| Crystal | Case | Theory | Remark | Defect formation energy with the hydrogen-passivated site as the starting structure, charge +1 [eV] | Defect formation energy with the hydrogen-passivated site as the starting structure, charge 0 [eV] | Defect formation energy with the hydrogen-passivated site as the starting structure, charge -1 [eV] |
|---|---|---|---|---|---|---|
| dangling bond on a Ga atom back-bonded to two Sb and one O, near the interface between Al2O3 and GaSb(001) terminated by Ga | 0.0 Å into the GaSb from interface 1, the upper cation-terminated (001) face of GaSb against Al2O3, Fermi level at the VBM of GaSb, against H2 molecules | HISS | one site in one model; not checked against measurements | 0.12 | 0.77 | 1.24 |